Calculated properties

Al8PAs3Sb4 [C2], +0.75% uniaxial strain along [010]
functional: HSE06@PBE
calculated min. direct gap: 1.878 eV

MgLi2TiS4 [I-42m]
functional: PBEsol
calculated min. direct gap: 2.338 eV

La₂AlLuO₆ [Pm]
functional: r2SCAN
calculated min. direct gap: 3.969 eV

BaSrCa4O6 [C2/m]
functional: SCAN+rVV10
calculated min. direct gap: 3.482 eV

C2H4N2O2 [P21/c], at 6 GPa
functional: LAK
calculated min. direct gap: 3.720 eV

C₁₅H₁₀O₂ [P1̄], at 2 gigapascals
functional: DD-r2SCANH
calculated min. direct gap: 3.117 eV

HfSiO4 [Cmmm], +2.4% biaxial strain in the (010) plane, other dimensions held
functional: r2SCAN
calculated min. direct gap: 2.322 eV

ordered In₀.₈₇₅Al₀.₁₂₅Sb [Amm2]
functional: HSE06
calculated min. direct gap: 0.509 eV

Zr₂NbReS₈ [Imm2], uniaxial strain ε = +0.75% along [001]
functional: GFN1-xTB (tight binding)
calculated min. direct gap: 0.262 eV

Pb₂Hg₂ZnTe₅ [I4̄m2], using the Cd₂Hg₂ZnTe₅ cell parameters
functional: HSE06
calculated min. direct gap: 1.169 eV

PbHg₂STe₂ [Imm2], using the PbCd₂STe₂ cell parameters
functional: HSE06
calculated min. direct gap: 1.248 eV

C₄Se₆ [P2₁/c]
functional: r2SCAN+D3(BJ)
remark: doubtful: it relaxed to a cell whose proportions differ from the given one's by over 8%
calculated min. direct gap: 1.369 eV

CsHgScCl₆ [P312]
functional: HSE06
calculated min. direct gap: 3.991 eV
Voigt–Reuss–Hill shear modulus: 4.34 GPa
Young's modulus E in the Hill approximation: 11.86 GPa
C11: 27.88 GPa
C12: 17.42 GPa
C13: 10.07 GPa

Li₂CuSbS₄ [Pc], +2% (001) biaxial strain
functional: TASK
calculated min. direct gap: 1.437 eV

Hf2Zr2S5Se3 [Pm]
functional: TM
calculated min. direct gap: 0.658 eV

K₂CdGeTe₄ [I4̄2m]
functional: CAM-B3LYP
calculated min. direct gap: 4.077 eV

Cu₃AgNb₄O₁₂ [P1], at 5 gigapascals
functional: DD-RSH-CAM
calculated min. direct gap: 2.538 eV

InAlS₂Se [Cmc2₁], +1.5% (010) biaxial strain
functional: DD-r2SCANH
calculated min. direct gap: 3.048 eV

LiSn₂Cl₅ [P1], +3% (001) biaxial strain
functional: HSE12
calculated min. direct gap: 3.541 eV

AlGa3Te3Se [Cm]
functional: HSE06+D3
calculated min. direct gap: 1.509 eV

C₇H₃F₂P [P2₁/m]
functional: GW (G₀W₀@r2SCAN)
calculated min. direct gap: 5.001 eV

CdZnS2 [P3m1]
functional: GLLB-SC
calculated min. direct gap: 2.683 eV

Pb5Se4Te [R3m]
functional: PBEsol0
calculated min. direct gap: 2.305 eV

Ca₃Mg₂Li₂P₄ [P3̄m1]
functional: PBE0
calculated min. direct gap: 3.508 eV
50th-percentile optical transition energy: 5.784 eV

BiF₃ [P6₃/mmc], at 2.5 gigapascals
functional: r2SCAN
calculated min. direct gap: 5.958 eV

LiMnO₄ [Cmcm]
functional: PBEsol
calculated min. direct gap: 1.438 eV

MgPb₃S₃Se [R3m]
functional: HSE06
calculated min. direct gap: 1.147 eV
50th-percentile optical transition energy: 3.752 eV

Cs₃RhF₆ [C2/m], uniaxial strain ε = +1% along [010]
functional: HSE06
calculated min. direct gap: 4.691 eV

Mg6GeO8 [Fm-3m], +1.6% biaxial strain in the (001) plane, other dimensions held
functional: mTASK
calculated min. direct gap: 6.778 eV

PdPtSe₂O₆ [P1̄], uniaxial strain ε = -1% along [001]
functional: HSE06
calculated min. direct gap: 2.909 eV

Zn₂CdTe₃ [Cmc2₁]
functional: HSE06
calculated min. direct gap: 1.931 eV

AlP [F4̄3m], using the AlAs cell parameters
functional: AM05
calculated min. direct gap: 2.321 eV
experimental value: unstrained AlP (zincblende, F-43m): smallest direct gap = 3.62 eV (300 K, excitonic gap, photoluminescence)